Computed values

GGA-PBEsol gives monoclinic (P21/c) Hf0.5Zr0.5O2 with Gd on 6.25% and Ce on 3.12% of cation sites and compensating vacancies on 1.56% of O sites (fully relaxed, single Zr15Hf14Gd2CeO63 SQS) (remark: not checked against measurements) an energy relative to the polar Pca21 phase of -34.4 meV per formula unit.

r²SCAN gives P21/c ZrO2 co-doped with 12.5% Ta on the cation sublattice and 6.25% N on the anion sublattice (fully relaxed, single Zr28Ta4O60N4 SQS) (remark: not checked against measurements) an energy relative to the polar Pca21 phase of -62.3 meV per formula unit.

GGA-PBEsol predicts that Gd/Ti co-doped ZrO2 (6.25/3.12 cat.%, antipolar o-phase, Pbca) with 1.56% of its O sites vacant for charge balance (fully relaxed, single Zr29Gd2TiO63 SQS) (remark: not checked against measurements) has an energy relative to the polar Pca21 phase of -7.1 meV per formula unit.

HSE06 on r2SCAN+rVV10 geometries gives antipolar Pbca HfO2 with a cation-site Sc fraction of 6.25% and O-site vacancy fractions of 1.56% compensating plus 1.56% uncompensated (fully relaxed, single Hf30Sc2O62 SQS) (remark: not checked against measurements) an energy relative to the polar Pca21 phase of -7.6 meV per formula unit.